Computed values

- 2H-silicon carbide (space group P6$_{3}$mc), (10$\bar{1}$0) facet, d$_{slab}$ = 13.3 Å, hydrogen termination: DFT (PBEsol) electron affinity 2.48 eV
- ordered Si$_{0.5}$Ge$_{0.5}$ (space group Amm2), substitutional Ga on the Si site (next to 4 Ge), in-plane biaxial strain of -1.2%, (100) orientation (pseudocubic {110}), 1-in-16 substitution: rSCAN (remark: doubtful: it includes the strain energy of another functional's geometry) substitution energy 0.32 eV
- molybdenum ditelluride, freestanding sheet: DFT (PBEsol) electron affinity 3.74 eV
- Al$_{2}$BaTe$_{4}$ (space group I422), (100) facet, 4.2 Å thick: rev-vdW-DF2 computed smallest direct gap 2.058 eV